Q: What does r²SCAN give for H interstitial in amorphous InGaZnO<sub>4</sub> (charge state q = +1, hydroxyl with r(O–Ga) = 1.88 Å, r(O–Zn) = 2.09, 2.25 Å and r(H···O) = 2.33 Å to the next O) (remark: a learned potential made the glass; this method's wavenumbers just missed their lab check)?
A: The harmonic ν(O-H) is 3608 cm⁻¹, the O-H bond length is 0.973 Å and the Bader charge of H is 0.60 e.

Task: estimate the r²SCAN result for interstitial hydrogen in amorphous indium gallium zinc oxide (In:Ga:Zn = 3:1:2) (charge state q = +1, hydroxyl with r(O–Zn) = 2.14 Å, r(O–In) = 2.15, 2.57 Å and r(H···O) = 1.8 Å to the next O) (remark: a learned potential made the glass; this method's wavenumbers just missed their lab check).
Answer: harmonic ν(O-H) 3449 cm⁻¹, O-H bond length 0.979 Å and Bader charge of H 0.59 e